DFT results

ScBiO3 [Cc] was studied in DFT-PBEsol (remark: without LO-TO splitting), where its highest zone-center phonon equals 655 cm-1. Sr2HfS4 [I4/mmm] was studied in PET-OMat-S (machine-learned potential) (remark: without LO-TO splitting), where its highest zone-center phonon equals 375 cm-1. Within HISS, MoC [Cmcm] (remark: without LO-TO splitting) is found to have a highest zone-center phonon of 574 cm-1. K2CdGeS4 [C2, monoclinic] was studied in DFT-r2SCAN (remark: without LO-TO splitting), where its highest zone-center phonon equals 384 cm-1. HfMoS3Te [P3m1, trigonal] (at 4 GPa) was studied in r2SCAN+D3(BJ) (remark: without LO-TO splitting), where its highest zone-center phonon equals 450 cm-1. Within DFT-r2SCAN, thallium hexafluoroarsenate (TlAsF6) [R-3, rhombohedral] (-1.5% biaxial strain in the (11-20) plane) (remark: without LO-TO splitting) is found to have a highest zone-center phonon of 668 cm-1. Within DFT-HSE06, ScBiS3 [R3c, rhombohedral] (+1.6% uniaxial strain along [1-100]) (remark: without LO-TO splitting) is found to have a highest zone-center phonon of 342 cm-1. Pt2SSe3 [Cm, monoclinic] (at 6 GPa) was studied in rVV10 (remark: without LO-TO splitting), where its highest zone-center phonon equals 298 cm-1. Within MACE-MPA-0 (machine-learned potential), MgCa3O4 [P-43m, cubic] (on the lattice of MgCd3O4) (remark: without LO-TO splitting) is found to have a highest zone-center phonon of 469 cm-1. La6Zn4AlSi [I4/mmm, tetragonal] was studied in SevenNet-l3i5 (machine-learned potential) (remark: without LO-TO splitting), where its highest zone-center phonon equals 209 cm-1. LuInSe2 [R3m, rhombohedral] (+1% biaxial strain in the (0001) plane) was studied in HISS (remark: without LO-TO splitting), where its highest zone-center phonon equals 168 cm-1. Within DFT-PBEsol, FeNi4 [Immm, orthorhombic] (+3% biaxial strain in the (100) plane, other dimensions held) (remark: without LO-TO splitting) is found to have a highest zone-center phonon of 241 cm-1.